{"formula": "Si3Ge2Sn", "sg": "Imm2", "case": "-1.2% biaxial strain in the (001) plane", "xc": "GGA-PBEsol", "strain-induced change in total energy [meV/atom]": 2.839, "average of the two in-plane principal stresses (tension taken as positive) [GPa]": -1.629}
{"formula": "BeLa₃PS₄", "sg": "No. 215", "case": "+2% equibiaxial strain in (001)", "xc": "PET-OMAD-S (machine-learned potential)", "strain-induced change in total energy [meV/atom]": 5.630, "average of the two in-plane principal stresses (tension taken as positive) [GPa]": 1.750}
{"formula": "Al₂NP", "sg": "No. 156", "case": "+1.2% equibiaxial strain in (0001)", "xc": "GGA-PBE", "strain-induced change in total energy [meV/atom]": 2.975, "average of the two in-plane principal stresses (tension taken as positive) [GPa]": 2.531}
{"formula": "RbMoRuAs₂", "sg": "No. 119", "case": "uniaxial strain ε = +1.6% along [110]", "xc": "PET-OMAD-S (machine-learned potential)", "strain-induced change in total energy [meV/atom]": 1.489, "longitudinal stress in uniaxial tension (+) or compression (−) [GPa]": 1.321}
{"formula": "cubic SrTiO3", "sg": "Pm-3m", "case": "-1.5% uniaxial strain along [111]", "xc": "rigid-ion Morse (force field)", "strain-induced change in total energy [meV/atom]": 2.612, "longitudinal stress in uniaxial tension (+) or compression (−) [GPa]": -4.632}
{"formula": "SrZrO₃", "sg": "No. 63", "case": "-1.5% equibiaxial strain in (001)", "xc": "GGA-PBEsol", "strain-induced change in total energy [meV/atom]": 5.620, "average of the two in-plane principal stresses (tension taken as positive) [GPa]": -4.131}
{"formula": "SnSb₂Se₂Te₂", "sg": "No. 166", "case": "+0.8% equibiaxial strain in (0001)", "xc": "PET-OMat-S (machine-learned potential)", "strain-induced change in total energy [meV/atom]": 0.604, "average of the two in-plane principal stresses (tension taken as positive) [GPa]": 0.454}
{"formula": "ordered GaAs₀.₂₅Sb₀.₇₅", "sg": "No. 38", "case": "uniaxial ε_[010] = +1%, ε⊥ = 0", "xc": "GGA-PBE", "strain-induced change in total energy [meV/atom]": 0.817, "longitudinal stress in uniaxial tension (+) or compression (−) [GPa]": 0.919}
{"formula": "Na2TaBiO6", "sg": "P4/mmm", "case": "+2% uniaxial strain along [100], other dimensions held", "xc": "GGA-PBEsol", "strain-induced change in total energy [meV/atom]": 5.598, "longitudinal stress in uniaxial tension (+) or compression (−) [GPa]": 6.100}
{"formula": "InGa₂PSb₂", "sg": "No. 44", "case": "uniaxial ε_[100] = +2.4%, ε⊥ = 0", "xc": "GGA-PBEsol", "strain-induced change in total energy [meV/atom]": 4.517, "longitudinal stress in uniaxial tension (+) or compression (−) [GPa]": 2.244}
{"formula": "hexagonal LiI", "case": "+2.4% equibiaxial strain in (0001), other strain components zero", "xc": "GGA-PBE", "strain-induced change in total energy [meV/atom]": 3.600, "average of the two in-plane principal stresses (tension taken as positive) [GPa]": 0.737}
{"formula": "Pb3S2Te", "sg": "I4/mmm", "case": "-0.5% uniaxial strain along [001]", "xc": "DFT-LDA", "strain-induced change in total energy [meV/atom]": 0.337, "longitudinal stress in uniaxial tension (+) or compression (−) [GPa]": -0.760}
{"formula": "In3P2Sb", "sg": "P3m1", "case": "-1% biaxial strain in the (0001) plane", "xc": "PET-OMAD-S (machine-learned potential)", "strain-induced change in total energy [meV/atom]": 1.900, "average of the two in-plane principal stresses (tension taken as positive) [GPa]": -1.090}
{"formula": "monoclinic ZrO2", "sg": "P21/c", "case": "+1% uniaxial strain along [010]", "xc": "r²SCAN", "remark": "doubtful: it includes the strain energy of another functional's geometry", "strain-induced change in total energy [meV/atom]": 0.283}
{"formula": "YBiIn₂O₆", "sg": "No. 164", "case": "+1.5% equibiaxial strain in (0001)", "xc": "SevenNet-l3i5 (machine-learned potential)", "strain-induced change in total energy [meV/atom]": 4.060, "average of the two in-plane principal stresses (tension taken as positive) [GPa]": 2.779}
{"formula": "Hf2Ti5N7", "sg": "Immm", "case": "-3.6% biaxial strain in the (001) plane", "xc": "GFN1-xTB (tight binding)", "strain-induced change in total energy [meV/atom]": 30.19, "average of the two in-plane principal stresses (tension taken as positive) [GPa]": -15.77}
{"formula": "MgCd₂Se₃", "sg": "No. 4", "case": "uniaxial strain ε = +0.5% along [010]", "xc": "PET-OMAD-S (machine-learned potential)", "strain-induced change in total energy [meV/atom]": 0.076, "longitudinal stress in uniaxial tension (+) or compression (−) [GPa]": 0.182}
{"formula": "SnSiO4", "sg": "P2", "case": "+1.6% biaxial strain in the (100) plane, other dimensions held", "xc": "GGA-PBEsol", "strain-induced change in total energy [meV/atom]": 1.288, "average of the two in-plane principal stresses (tension taken as positive) [GPa]": 1.173}
{"formula": "MnFe3Ni4", "sg": "P2/m", "case": "+1.5% biaxial strain in the (001) plane", "xc": "GGA-PBEsol", "remark": "doubtful", "strain-induced change in total energy [meV/atom]": 5.893}
{"formula": "Ba₂TiSnO₆", "sg": "No. 123", "case": "-3% equibiaxial strain in (001), other strain components zero", "xc": "GGA-PBE", "strain-induced change in total energy [meV/atom]": 31.65, "average of the two in-plane principal stresses (tension taken as positive) [GPa]": -13.05}
{"formula": "InGaSe2", "sg": "I222", "case": "+1.5% biaxial strain in the (001) plane", "xc": "GGA-PBEsol", "strain-induced change in total energy [meV/atom]": 2.239, "average of the two in-plane principal stresses (tension taken as positive) [GPa]": 1.024}
{"formula": "InSc₂AlN₄", "sg": "No. 115", "case": "-0.75% equibiaxial strain in (001)", "xc": "GGA-PBEsol", "strain-induced change in total energy [meV/atom]": 0.609, "average of the two in-plane principal stresses (tension taken as positive) [GPa]": -0.916}
{"formula": "Mn2Fe3", "sg": "Fmmm", "case": "-3.6% biaxial strain in the (001) plane, other dimensions held", "xc": "MACE-MPA-0 (machine-learned potential)", "strain-induced change in total energy [meV/atom]": 28.26, "average of the two in-plane principal stresses (tension taken as positive) [GPa]": -13.09}
{"formula": "ZrGeSi4N8", "sg": "R3m", "case": "+2% biaxial strain in the (11-20) plane", "xc": "SevenNet-l3i5+D3(BJ) (machine-learned potential)", "strain-induced change in total energy [meV/atom]": 10.97, "average of the two in-plane principal stresses (tension taken as positive) [GPa]": 8.852}
{"formula": "ZrTiSi2", "sg": "Pmn21", "case": "-3% biaxial strain in the (001) plane", "xc": "PET-OMAD-S (machine-learned potential)", "strain-induced change in total energy [meV/atom]": 29.16, "average of the two in-plane principal stresses (tension taken as positive) [GPa]": -10.29}
{"formula": "sinoite (Si₂N₂O)", "case": "-1% equibiaxial strain in (001)", "xc": "PET-OMat-S (machine-learned potential)", "strain-induced change in total energy [meV/atom]": 2.536, "average of the two in-plane principal stresses (tension taken as positive) [GPa]": -3.038}
{"formula": "Mg₃Pb₅S₇Se", "sg": "No. 160", "case": "+1.6% equibiaxial strain in (0001)", "xc": "r²SCAN", "strain-induced change in total energy [meV/atom]": 3.521, "average of the two in-plane principal stresses (tension taken as positive) [GPa]": 1.526}
{"formula": "Cu₂CoPtAl₄", "sg": "No. 65", "case": "+1% equibiaxial strain in (100)", "xc": "MACE-MPA-0 (machine-learned potential)", "remark": "doubtful: it relaxed to a cell whose proportions differ from the given one's by over 8%", "strain-induced change in total energy [meV/atom]": 0.599, "average of the two in-plane principal stresses (tension taken as positive) [GPa]": 0.726}
{"formula": "InAlAsSb", "sg": "No. 25", "case": "uniaxial strain ε = +1.2% along [001]", "xc": "MACE-MPA-0+D3(BJ) (machine-learned potential)", "strain-induced change in total energy [meV/atom]": 0.486, "longitudinal stress in uniaxial tension (+) or compression (−) [GPa]": 0.466}
{"formula": "ZnS", "sg": "No. 186", "case": "+0.8% equibiaxial strain in (112̄0)", "xc": "GGA-PBEsol", "strain-induced change in total energy [meV/atom]": 0.879, "average of the two in-plane principal stresses (tension taken as positive) [GPa]": 1.083}
{"formula": "AcH₂", "sg": "No. 225", "case": "uniaxial ε_[111] = -2.25%, ε⊥ = 0", "xc": "SevenNet-l3i5 (machine-learned potential)", "strain-induced change in total energy [meV/atom]": 1.425, "longitudinal stress in uniaxial tension (+) or compression (−) [GPa]": -1.349}
{"formula": "TiPdZn₂", "sg": "No. 225", "case": "uniaxial strain ε = +1.6% along [110]", "xc": "PET-MAD-S 1.6 (machine-learned potential)", "strain-induced change in total energy [meV/atom]": 0.876, "longitudinal stress in uniaxial tension (+) or compression (−) [GPa]": 1.306}